First-principles data

formula	system	theory	remark	E_B(Ge 3d5/2) (adsorbate-free surface E_vac = 0, calibrated to one experimental line) [eV]	Ge 3d5/2 relative binding energy (substrate line set to zero) [eV]
bare Ge(100), with buckled dimers (p(2×2))	surface Ge atom (bonded to 2 Ge, and to O of the adsorbate; 0.2 Å above the adsorbate-free surface's top heavy atom) beside adsorbed atomic O, coverage 0.78 per nm²	PBEsol ΔSCF on r²SCAN+rVV10 geometries	a 3p hole stands in for the 3d one; a bond of the surface opens	33.92	0.09